Simulation summary

| Compound | Symmetry | Method | Calculated density [g/cm³] | Energy relative to the most stable decomposition products [meV per atom] | E_coh [eV atom⁻¹] | Electronic density of states at the Fermi level N(EF) [per eV per atom] |
|---|---|---|---|---|---|---|
| Sr₂Zn₃Ge | Cm | r²SCAN | 5.29 | 58 | 2.37 | 0.44 |
| MgRh₆P₄ | P-6m2 | r²SCAN | 8.42 | 32 | 5.16 | 0.40 |